Calculated properties

ordered Sn₀.₅Ge₀.₅O₂ in Cmmm, No. 65 (ion: Li, by: interstitial, directions: 1) was studied in a learned potential (on structures that it relaxed and DFT didn't), where its migration barrier for interstitial Li along the easiest path, by a learned potential equals 0.10 eV.
high-temperature clinoenstatite (MgSiO3) in C2/c (ion: Li, by: interstitial, directions: 1) was studied in a learned potential (on structures that it relaxed and DFT didn't), where its migration barrier for interstitial Li along the easiest path, by a learned potential equals 0.77 eV.